Calculations on trigonal PbCdSeTe (space group P3m1) with DFT-PBE yield a lowest optical phonon at the zone centre (negative if imaginary) of 20.33 cm⁻¹. Calculations on orthorhombic B3NP2 (space group Imm2) (+1% biaxial strain in the (100) plane) with DFT-PBEsol yield a lowest optical phonon at the zone centre (negative if imaginary) of 288.9 cm⁻¹. With DFT-r2SCAN, we obtain for hexagonal HfN (space group P63/mmc) (+0.8% uniaxial strain along [0001]) a lowest optical phonon at the zone centre (negative if imaginary) of 138.9 cm⁻¹. With DFT (LDA), we obtain for hexagonal AlBN2 (space group P-6m2) a lowest optical phonon at the zone centre (negative if imaginary) of -71.27 cm⁻¹. Calculations on monoclinic Ni2PtIrSi4 (space group Pm) with MACE-MPA-0 (machine-learned potential) yield a lowest optical phonon at the zone centre (negative if imaginary) of 78.61 cm⁻¹. Calculations on tetragonal RuNi (space group P4/mmm) (on the lattice of NiFe) with PET-OMat-S (machine-learned potential) yield a lowest optical phonon at the zone centre (negative if imaginary) of 223.9 cm⁻¹. Calculations on tetragonal ordered Si0.5Ge0.25Sn0.25 (space group P-4m2) (-0.5% biaxial strain in the (110) plane) with DFT-r2SCAN yield a lowest optical phonon at the zone centre (negative if imaginary) of 85.58 cm⁻¹. With PET-MAD-S 1.6 (machine-learned potential), we obtain for tetragonal GaBiN2 (space group P4/mmm) a lowest optical phonon at the zone centre (negative if imaginary) of -284.1 cm⁻¹. With MACE-MPA-0 (machine-learned potential), we obtain for orthorhombic ordered Ta0.5Nb0.5O2 (space group Pmmm) a lowest optical phonon at the zone centre (negative if imaginary) of 50.21 cm⁻¹. Calculations on orthorhombic ZnFe2B2 (space group Cmmm) with MACE-MPA-0 (machine-learned potential) yield a lowest optical phonon at the zone centre (negative if imaginary) of 138.8 cm⁻¹. With PET-OMat-S (machine-learned potential), we obtain for tetragonal NiCoFe2 (space group P4/mmm) a lowest optical phonon at the zone centre (negative if imaginary) of 72.39 cm⁻¹. With GFN1-xTB (tight binding), we obtain for trigonal Sn6N (space group P-31c) a lowest optical phonon at the zone centre (negative if imaginary) of 77.67 cm⁻¹. With SevenNet-0 (machine-learned potential), we obtain for tetragonal ordered Sn0.125Ge0.125Si0.75 (space group P-42m) (at 1 GPa) a lowest optical phonon at the zone centre (negative if imaginary) of 106.3 cm⁻¹. With rVV10, we obtain for α-GeSe (-1% biaxial strain in the (100) plane) a lowest optical phonon at the zone centre (negative if imaginary) of 22.74 cm⁻¹. Calculations on orthorhombic ordered In0.5Al0.5P0.5As0.5 (space group Pmm2) with DFT-PBE yield a lowest optical phonon at the zone centre (negative if imaginary) of 80.20 cm⁻¹. Calculations on rhombohedral BiTlTe2 (space group R-3m) with SevenNet-l3i5 (machine-learned potential) yield a lowest optical phonon at the zone centre (negative if imaginary) of 33.90 cm⁻¹. With rigid-ion Morse (force field), we obtain for orthorhombic Ti3SrBa2O9 (space group Amm2) (remark: doubtful) a lowest optical phonon at the zone centre (negative if imaginary) of 91.33 cm⁻¹. Calculations on B2 AlSc (space group Pm-3m) (-1.2% biaxial strain in the (001) plane) with DFT (LDA) (remark: doubtful: differences from other cells or methods may come from unequal k-meshes, smearings or other settings) yield a lowest optical phonon at the zone centre (negative if imaginary) of 297.4 cm⁻¹. With DFT-PBEsol, we obtain for cubic ordered Hf0.25Zr0.75S2 (space group P-43m) a lowest optical phonon at the zone centre (negative if imaginary) of 23.41 cm⁻¹. Calculations on cubic CoW15 (space group Pm-3m) with PET-OMat-S (machine-learned potential) yield a lowest optical phonon at the zone centre (negative if imaginary) of 110.9 cm⁻¹. With DFT-PBEsol, we obtain for CsH2PO4 (space group P21/m) (-3% uniaxial strain along [001]) a lowest optical phonon at the zone centre (negative if imaginary) of -405.4 cm⁻¹, a mean electronic relative permittivity of 2.468 and a long-wavelength refractive index (mean over directions) of 1.571. Experiment gives unstrained CsH2PO4 (P21/m) a refractive index of 1.524 (at 589 nm, greatest principal value, optical microscopy). With DFT-PBEsol, we obtain for orthorhombic BaCl2 (space group Pnma) a lowest optical phonon at the zone centre (negative if imaginary) of 32.99 cm⁻¹, a mean electronic relative permittivity of 3.380 and a long-wavelength refractive index (mean over directions) of 1.838. In experiments on it, the refractive index is 1.736 (α). With DFT-PBE, we obtain for rhombohedral PbSnGe2 (space group R3m) a lowest optical phonon at the zone centre (negative if imaginary) of 34.92 cm⁻¹. With PET-OMat-S (machine-learned potential), we obtain for rhombohedral NiCdTe2 (space group R-3m) a lowest optical phonon at the zone centre (negative if imaginary) of 59.02 cm⁻¹.